| compound | symmetry | method | average nearest-neighbor distance around Y (CN = 11) [Å] |
|---|---|---|---|
| GdY₂Ag₃In₃ | Amm2, #38 | PBEsol | 3.219 |